Task: estimate the r2SCAN+D3 result for green phase BaYb2CuO5.
Answer: Yb spin moment 0.93 μB and Cu spin moment 0.60 μB

Q: What does r2SCAN+D3 give for rock-salt ytterbium monophosphide?
A: The Yb spin moment is 0.53 μB.
Experiment gives it an ordered moment of 0.79 μB (for Yb).

Task: estimate the HSEsol result for zircon-type ytterbium orthophosphate.
Answer: Yb spin moment 0.99 μB

Q: What does PBE give for KYbSiS4 (P21)?
A: The Yb spin moment is 0.55 μB.

Q: What does SCAN give for YbVO4 (I41/amd)?
A: The Yb spin moment is 0.96 μB.

Task: estimate the vdW-DF2 result for NaYbS2 (R-3m).
Answer: Yb spin moment 0.52 μB

Q: What does vdW-DF3-opt2 give for ytterbium monoarsenide (Fm-3m)?
A: The Yb spin moment is 0.00 μB.
Experiment gives it an ordered moment of 0.82 μB (for Yb).

Task: estimate the revPBE result for Ba2YbTaO6 (Fm-3m).
Answer: Yb spin moment 0.82 μB